DFT results

Ba2Ti2SnO8 (C2/m) by HSE → mean distance between the barium site and the 6 closest atoms 2.659 angstrom
Ba5B3O9F (Cm) by r²SCAN → mean distance between the barium site and the 6 closest atoms 2.706 angstrom
ordered Ba0.5Ca0.5Cu2O3 (P21/m) by r²SCAN → mean distance between the barium site and the 6 closest atoms 2.672 angstrom
ordered Ba0.5Ca0.5Mn4As2 (P2/m) by r²SCAN (remark: doubtful: the cells may be in different spin or electronic states, so their differences needn't come from the stated change) → mean distance between the barium site and the 6 closest atoms 3.276 angstrom
BaCaV2O7 (C2) by HSE → mean distance between the barium site and the 6 closest atoms 2.699 angstrom